Computed values

Within SCAN, cubic potassium fluoride (KF) [Fm-3m] is found to have a transverse optical phonon frequency at the Γ point of 199 cm⁻¹. Measurements on it find a zone-centre TO phonon of 190 cm⁻¹ (cubic).
beta-MnS [F-43m] was studied in MS2, where its transverse optical phonon frequency at the Γ point equals 294 cm⁻¹.
orthorhombic silver tungstate (Ag$_{2}$WO$_{4}$) [Pnn2] was studied in PBEsol (remark: the highest polar mode's), where its transverse optical phonon frequency at the Γ point equals 864 cm⁻¹.
Within r²SCAN0, rock-salt SnTe [Fm-3m] (remark: negative for an imaginary frequency, so the structure is unstable in this method) is found to have a transverse optical phonon frequency at the Γ point of -71.3 cm⁻¹. When it is measured, the zone-centre TO phonon is 3.2 meV (rock salt, 4 K).
sylvite (potassium chloride) was studied in vdW-DF2, where its transverse optical phonon frequency at the Γ point equals 147 cm⁻¹. Measurements on KCl (Fm-3m) find a zone-centre TO phonon of 142 cm⁻¹ (infrared reflectivity oscillator fit).
Within MS2, B1 sodium bromide is found to have a transverse optical phonon frequency at the Γ point of 140 cm⁻¹. As measured, NaBr (Fm-3m) has a zone-centre TO phonon of 134 cm⁻¹ (infrared reflectivity oscillator fit).
alpha-KHF2 [I4/mcm] was studied in PBE (remark: the highest polar mode's), where its transverse optical phonon frequency at the Γ point equals 1419 cm⁻¹.
Within r²SCAN+rVV10, zircon-type scandium phosphate (remark: the highest polar mode's) is found to have a transverse optical phonon frequency at the Γ point of 1077 cm⁻¹.
coloradoite (mercury telluride) was studied in RPBE, where its transverse optical phonon frequency at the Γ point equals 85.9 cm⁻¹. Measurements on it find a zone-centre TO phonon of 14.63 meV (zinc blende, 290 K, neutron scattering).
rock-salt YbS [Fm-3m] was studied in LDA, where its transverse optical phonon frequency at the Γ point equals 254 cm⁻¹. Measurements on it find a zone-centre TO phonon of 195 cm⁻¹ (300 K).
cubic aluminum nitride (AlN) [F-43m] was studied in PBE0, where its transverse optical phonon frequency at the Γ point equals 664 cm⁻¹. When it is measured, the zone-centre TO phonon is 655 cm⁻¹ (zincblende).
2H-tungsten diselenide was studied in r²SCAN+D3 (remark: the highest polar mode's), where its transverse optical phonon frequency at the Γ point equals 309 cm⁻¹.
Within r²SCAN, B1 lead selenide is found to have a transverse optical phonon frequency at the Γ point of 29.4 cm⁻¹. As measured, PbSe (Fm-3m) has a zone-centre TO phonon of 5.4 meV, or 43.6 cm⁻¹ (far-infrared reflection).
Within revPBE, ZnCr2O4 [Fd-3m] (remark: the highest polar mode's) is found to have a transverse optical phonon frequency at the Γ point of 556 cm⁻¹.
Within r²SCAN, LaVO4 [P21/c] (remark: the highest polar mode's) is found to have a transverse optical phonon frequency at the Γ point of 884 cm⁻¹.
Within r²SCAN0, scheelite-type strontium molybdate (remark: the highest polar mode's) is found to have a transverse optical phonon frequency at the Γ point of 840 cm⁻¹.
Within PBEsol, B2 cesium iodide is found to have a transverse optical phonon frequency at the Γ point of 58.2 cm⁻¹. In experiments on it, the zone-centre TO phonon is 64.2 cm⁻¹ (CsCl type, infrared absorption).
1T-zirconium disulfide was studied in r²SCAN+D4 (remark: the highest polar mode's), where its transverse optical phonon frequency at the Γ point equals 328 cm⁻¹.
cubic zirconia was studied in HSEsol, where its transverse optical phonon frequency at the Γ point equals 271 cm⁻¹. In the lab, it shows a zone-centre TO phonon of 354 cm⁻¹ (fluorite).
trigonal bismuth telluroiodide (BiTeI) [P3m1] was studied in r²SCAN+D3 (remark: the highest polar mode's), where its transverse optical phonon frequency at the Γ point equals 153 cm⁻¹.
rock-salt CaSe [Fm-3m] was studied in PET-MAD, harmonic, on a structure that the potential relaxed and DFT didn't, where its transverse optical phonon frequency at the Γ point equals 178 cm⁻¹. In experiments on it, the zone-centre TO phonon is 168 cm⁻¹.
rock-salt silver bromide was studied in HSE06, where its transverse optical phonon frequency at the Γ point equals 66.6 cm⁻¹. When it is measured, the zone-centre TO phonon is 79.6 cm⁻¹ (rock-salt).
Within PBE+D3, monoclinic zirconium trisulfide (ZrS$_{3}$) [P2$_{1}$/m] (remark: the highest polar mode's) is found to have a transverse optical phonon frequency at the Γ point of 510 cm⁻¹.
Within r²SCANh, cubic barium zirconate (remark: the highest polar mode's) is found to have a transverse optical phonon frequency at the Γ point of 501 cm⁻¹.
cubic calcium fluoride (CaF$_{2}$) [Fm-3m] was studied in rev-vdW-DF2, where its transverse optical phonon frequency at the Γ point equals 251 cm⁻¹. Experimentally, it has a zone-centre TO phonon of 257 cm⁻¹ (infrared-active mode).
Within LDA, zinc-blende AlP [F-43m] is found to have a transverse optical phonon frequency at the Γ point of 440 cm⁻¹. Measurements on it find a zone-centre TO phonon of 54.6 meV (300 K).
alpha-tin [Fd-3m] was studied in PBE0, where its transverse optical phonon frequency at the Γ point equals 193 cm⁻¹ and its LO phonon frequency at Γ equals 193 cm⁻¹. In experiments on it, the zone-centre TO phonon is 6 THz (α (diamond type)) and the zone-centre LO phonon is 197 cm⁻¹ (α, 300 K).
tetragonal C12A7 (Ca$_{12}$Al$_{14}$O$_{33}$) [I-4] was studied in HSE06+D3 (remark: the highest polar mode's), where its transverse optical phonon frequency at the Γ point equals 954 cm⁻¹.
3C-silicon carbide was studied in HSE06+D3, where its transverse optical phonon frequency at the Γ point equals 831 cm⁻¹. Experimentally, SiC (F-43m) has a zone-centre TO phonon of 794 cm⁻¹ (zincblende, 298 K).
zinc-blende HgSe [F-43m] was studied in B3LYP, where its transverse optical phonon frequency at the Γ point equals 105 cm⁻¹. In the lab, it shows a zone-centre TO phonon of 130 cm⁻¹.
Within LDA, orthorhombic neodymium gallate (NdGaO$_{3}$) [Pnma] (remark: the highest polar mode's) is found to have a transverse optical phonon frequency at the Γ point of 601 cm⁻¹.
B1 lead telluride was studied in HSE06+D3, where its transverse optical phonon frequency at the Γ point equals 45.8 cm⁻¹. Experiment gives PbTe (Fm-3m) a zone-centre TO phonon of 1 THz (low wavevector limit, neutron diffraction).